1. Si2SSe3 (Cm), As substituting for Se (site 3 of 3), 1 in 18: rVV10 total spin magnetic moment of the cell 1 μ_B, largest local magnetic moment (spin contribution) 0.334 μ_B
2. HfCuKS<sub>3</sub> (Cmcm), niobium dopant on a hafnium site (Nb<sub>Hf</sub>), 1 in 6: PBEsol+SOC total spin magnetic moment of the cell 0.998 μ_B, largest local magnetic moment (spin contribution) 0.603 μ_B, maximum magnitude of the site-projected orbital moment 0.072 μ_B
3. Hf<sub>2</sub>PbSrO<sub>6</sub> (Amm2), nitrogen dopant on an oxygen site (N<sub>O</sub>) (site 4 of 4), 1 in 18: r2SCAN total spin magnetic moment of the cell 1 μ_B, largest local magnetic moment (spin contribution) 0.674 μ_B
4. As<sub>2</sub>Cs<sub>4</sub>Zn (R-3m), neutral cesium vacancy defect (4-fold site), cell size N<sub>atoms</sub> = 28: LDA (remark: doubtful) total spin magnetic moment of the cell 0.001 μ_B, largest local magnetic moment (spin contribution) 0.000 μ_B
5. Al<sub>7</sub>PAs<sub>6</sub> (R3m), neutral arsenic vacancy defect (v<sub>As</sub>) (site 6 of 6), 42-atom cell: PBEsol (remark: doubtful: the moment doesn't fit the electron count, so bands are partly filled on this k-mesh) total spin magnetic moment of the cell 0.757 μ_B, largest local magnetic moment (spin contribution) 0.059 μ_B
6. palmierite-type Ba3Nb2O8 (R-3m), Hf substituting for Nb, 1 in 4: rVV10 total spin magnetic moment of the cell 1.001 μ_B, largest local magnetic moment (spin contribution) 0.193 μ_B
7. InCd<sub>2</sub>NaS<sub>4</sub> (I-42m), neutral sodium on the indium site (Na<sub>In</sub>), 32-atom cell: HSE06 (remark: doubtful) total spin magnetic moment of the cell 0.250 μ_B, largest local magnetic moment (spin contribution) 0.077 μ_B
8. Al<sub>8</sub>PAs<sub>5</sub>Sb<sub>2</sub> (Cm), neutral aluminum vacancy defect (v<sub>Al</sub>) (site 5 of 8), 32-atom cell: r2SCAN+D3(BJ)-ATM (remark: doubtful) total spin magnetic moment of the cell 0.422 μ_B, largest local magnetic moment (spin contribution) 0.062 μ_B
9. In4Ga3AlP8 (Cm), neutral P vacancy (next to 1 Al and 3 In), 32-atom cell: r2SCAN+rVV10 (remark: doubtful: the moment doesn't fit the electron count, so bands are partly filled on this k-mesh) total spin magnetic moment of the cell 0.778 μ_B, largest local magnetic moment (spin contribution) 0.074 μ_B
10. fergusonite TaGdO<sub>4</sub> (C2/c), bismuth dopant on a gadolinium site (Bi<sub>Gd</sub>), 1 in 4: N12 total spin magnetic moment of the cell 21 μ_B, largest local magnetic moment (spin contribution) 6.753 μ_B
11. AsP<sub>3</sub> (R3), neutral phosphorus vacancy defect (v<sub>P</sub>), 36-atom cell: r2SCAN+rVV10 total spin magnetic moment of the cell 1 μ_B, largest local magnetic moment (spin contribution) 0.289 μ_B
12. SiCl<sub>2</sub> (Pnma), arsenic dopant on a silicon site (As<sub>Si</sub>), 1 in 8: LDA (remark: doubtful) total spin magnetic moment of the cell 0.141 μ_B, largest local magnetic moment (spin contribution) 0.014 μ_B
13. Sn<sub>3</sub>ZrS<sub>7</sub>Se (P1), neutral sulfur vacancy defect (v<sub>S</sub>) (site 6 of 7), 24-atom cell: r2SCAN+D3(BJ) (remark: doubtful) total spin magnetic moment of the cell 0.128 μ_B, largest local magnetic moment (spin contribution) 0.021 μ_B
14. L12 Pd<sub>3</sub>Fe (Pm-3m), lead dopant on an iron site (Pb<sub>Fe</sub>), 1 in 8: r2SCAN (remark: doubtful) total spin magnetic moment of the cell 31.75 μ_B
15. C40 CrSi2 (P6222), Cl substituting for Si, 1 in 18: r2SCAN total spin magnetic moment of the cell 0.998 μ_B, largest local magnetic moment (spin contribution) 0.988 μ_B
16. Cd2Zn3S5 (Cm), Sb substituting for S (next to 4 Zn), 1 in 15: PBEsol (remark: doubtful) total spin magnetic moment of the cell 0.309 μ_B, largest local magnetic moment (spin contribution) 0.059 μ_B
17. double perovskite NbInSr<sub>2</sub>O<sub>6</sub> (P2<sub>1</sub>/c), germanium dopant on a niobium site (Ge<sub>Nb</sub>), 1 in 4: r2SCAN+D3(BJ)-ATM total spin magnetic moment of the cell 1 μ_B, largest local magnetic moment (spin contribution) 0.182 μ_B
18. LaMgNO (Pca2<sub>1</sub>), neutral magnesium on the lanthanum site (Mg<sub>La</sub>), 32-atom cell: PBEsol (remark: doubtful) total spin magnetic moment of the cell 0.078 μ_B, largest local magnetic moment (spin contribution) 0.115 μ_B
19. MnS<sub>2</sub> (Pm), neutral sulfur vacancy defect (v<sub>S</sub>) (site 4 of 4), 24-atom cell: HSE06 total spin magnetic moment of the cell 2 μ_B, largest local magnetic moment (spin contribution) 3.695 μ_B
20. SnSb<sub>2</sub>Te<sub>4</sub> (R-3m), titanium dopant on an antimony site (Ti<sub>Sb</sub>), 1 in 8: r2SCAN total spin magnetic moment of the cell 1 μ_B, largest local magnetic moment (spin contribution) 1.021 μ_B
21. In6As5Sb (C2), neutral In-on-As antisite (site 4 of 5), 36-atom cell: r2SCAN+rVV10 (remark: doubtful: the moment doesn't fit the electron count, so bands are partly filled on this k-mesh) total spin magnetic moment of the cell 0.513 μ_B, largest local magnetic moment (spin contribution) 0.077 μ_B
22. Ga<sub>4</sub>InAgTe<sub>8</sub> (C2), cadmium dopant on a gallium site (Cd<sub>Ga</sub>) (site 2 of 3), 25% Cd: M06-SX (remark: doubtful: a missing or small moment may come from starting with too little spin, or none) total spin magnetic moment of the cell 0.000 μ_B, largest local magnetic moment (spin contribution) 0.000 μ_B
23. InK<sub>4</sub>Br<sub>5</sub> (I4/m), sulfur dopant on a bromine site (S<sub>Br</sub>) (next to 2 In and 4 K), 1 in 20: r2SCAN+D4 total spin magnetic moment of the cell 1 μ_B, largest local magnetic moment (spin contribution) 0.210 μ_B
24. Mn<sub>2</sub>LaSiN (Cmcm), bismuth dopant on a manganese site (Bi<sub>Mn</sub>), 1 in 12: HSE03 (remark: not the ground state) total spin magnetic moment of the cell 34.17 μ_B, largest local magnetic moment (spin contribution) 3.414 μ_B
25. NiRh<sub>4</sub>Si<sub>2</sub> (R-3m), aluminum dopant on a silicon site (Al<sub>Si</sub>), 1 in 8: r2SCAN (remark: doubtful) total spin magnetic moment of the cell 5.471 μ_B, largest local magnetic moment (spin contribution) 0.892 μ_B
26. Al<sub>2</sub>Ga<sub>3</sub>BAs<sub>6</sub> (P3m1), germanium dopant on an aluminum site (Ge<sub>Al</sub>) (site 1 of 2), 1 in 6: mBEEF (remark: doubtful) total spin magnetic moment of the cell 0.375 μ_B, largest local magnetic moment (spin contribution) 0.061 μ_B
27. V<sub>2</sub>BaF<sub>6</sub> (P-31m), neutral fluorine vacancy defect (Va<sub>F</sub>), 27-atom cell: PBEsol (remark: not the ground state) total spin magnetic moment of the cell 19 μ_B, largest local magnetic moment (spin contribution) 2.412 μ_B
28. MgZn7O8 (I-4m2), Cu substituting for Zn (site 2 of 2), 1 in 14: WC total spin magnetic moment of the cell 0.997 μ_B, largest local magnetic moment (spin contribution) 0.535 μ_B
29. Al<sub>2</sub>Co<sub>9</sub>V (P4/mmm), neutral aluminum on the vanadium site (Al<sub>V</sub>), 48-atom cell: PBEsol (remark: doubtful: two programs disagree under PBEsol) total spin magnetic moment of the cell 35.69 μ_B
30. Cd<sub>2</sub>SeTe (P3m1), bismuth dopant on a cadmium site (Bi<sub>Cd</sub>) (next to 1 Se and 3 Te), 1 in 16: PBEsol (remark: doubtful: the moment doesn't fit the electron count, so bands are partly filled on this k-mesh) total spin magnetic moment of the cell 0.546 μ_B, largest local magnetic moment (spin contribution) 0.109 μ_B
31. Zr<sub>3</sub>GeO<sub>8</sub> (I-42m), manganese dopant on a zirconium site (Mn<sub>Zr</sub>) (8-fold site), 1 in 6: PBEsol total spin magnetic moment of the cell 3 μ_B, largest local magnetic moment (spin contribution) 2.878 μ_B
32. AlCa<sub>3</sub>Na<sub>3</sub>Sb<sub>4</sub> (P6<sub>3</sub>mc), lutetium dopant on a calcium site (Lu<sub>Ca</sub>), 1 in 12: DD-r2SCANH (remark: doubtful) total spin magnetic moment of the cell 1 μ_B